Calculated properties

reaction Ir(acac)3(g) + 9/2 N2H4(g) → Ir(s) + 9 HCN(g) + 6 CO(g) + 15 H2(g), acac: acetylacetonate by r2SCAN+rVV10//rev-vdW-DF2 (remark: this method missed its lab check, putting depositions too far uphill) → reaction energy (electronic) 22.15 eV, Δ_rG at 200 °C, p_i = 1 bar for every gas 1.19 eV, Δ_rG at 300 °C, p_i = 1 bar for every gas -2.28 eV, Δ_rG at 400 °C, p_i = 1 bar for every gas -5.78 eV
elementary step HCO* → CO* + H* over the silicon-terminated (021) facet of C49-phase TiSi2 (axis convention a < c < b) by harmonic transition-state theory on optB88-vdW//rev-vdW-DF2 (remark: the same calculation in rev-vdW-DF2 missed its lab check on barriers) → log10(k_f/s⁻¹) at 200 °C 4.1, log10(k_f/s⁻¹) at 300 °C 5.6, log10(k_f/s⁻¹) at 400 °C 6.7, log10 k_b (s⁻¹ per site, unit coverages) at 300 °C 3.6